## Mg3SnSe4 (space group Cmmm)
M05-2X results
calculated E_gap: 3.16 eV

## ordered In0.625Al0.375As (space group R3m), on the lattice of In5Al3P8
HSEsol+SOC results
calculated E_gap: 1.15 eV

## Sc2PtAg intermetallic (space group P4/mmm)
DFT (PBEsol) results
calculated E_gap: 0.00 eV

## ZrTa2Si2 (space group P4/mbm)
WC results
calculated E_gap: 0.00 eV

## yttrium cobalt germanide YCo2Ge2 (space group I4/mmm), +3% biaxial strain in the (001) plane
hybrid DFT (HSE06) results
calculated E_gap: 0.00 eV

## ordered MgS0.5Te0.5 (space group R3m)
DSH results
calculated E_gap: 3.11 eV

## CsK2Rb2F5 (space group C2/m), -1% uniaxial strain along [001]
revPBE0 results
calculated E_gap: 8.69 eV

## CrPdNi4 intermetallic (space group F-43m), on the lattice of WPdNi4
hybrid DFT (HSE06) results
calculated E_gap: 0.00 eV

## MgCdSSe (space group R3m)
PBEsol+D3 results
calculated E_gap: 1.36 eV

## Zr6In2N (space group Fm-3m)
hybrid DFT (HSE06) results
calculated E_gap: 0.00 eV

## vanadium molybdenum chromium oxide VMo2CrO6 (space group R3), at 8 GPa
r2SCAN+rVV10 results
calculated E_gap: 0.00 eV

## rock-salt magnesium selenide (space group Fm-3m)
PBEsol+D3 results
calculated E_gap: 1.89 eV
experiment: MgSe (zinc blende, F-43m): band gap 4.05 eV (300 K)

## InAu2ZnAl (space group P3m1)
DFT (r2SCAN) results
calculated E_gap: 0.00 eV

## ordered MgSe0.5Te0.5 (space group R-3m)
Hartree-Fock results
calculated E_gap: 6.48 eV

## ordered GaP0.6Sb0.4 (space group I-4m2), on the lattice of Al5P3Sb2
DFT (PBEsol) results
calculated E_gap: 0.21 eV

## Zr3TiSe8 (space group R-3m)
HSE06+D3(BJ) results
calculated E_gap: 0.60 eV

## sodium phosphanide (NaPH2) (space group Imm2)
hybrid DFT (HSE06) results
calculated E_gap: 2.81 eV

## AgBiF4 (space group P4/mmm)
DFT (r2SCAN) results
calculated E_gap: 2.30 eV

## VW intermetallic (space group Pm-3m), 1 + 1 superlattice
PBEsol+DMFT results
calculated E_gap: 0.00 eV

## Ca2SnSe2S (space group Imm2), +1.5% biaxial strain in the (001) plane
rSCAN results
calculated E_gap: 1.52 eV

## cubic tantalum(IV) carbide, -1.6% biaxial strain in the (110) plane
HSE03+SOC results
calculated E_gap: 0.00 eV

## VCo2Zn intermetallic (space group P4/mmm)
hybrid DFT (HSE06) results
calculated E_gap: 0.00 eV

## In4Al3As2Sb5 (space group R3m)
DFT (r2SCAN) results
calculated E_gap: 0.00 eV

## CaCu2O3 (space group Cmmm)
hybrid DFT (HSE06) results
calculated E_gap: 0.00 eV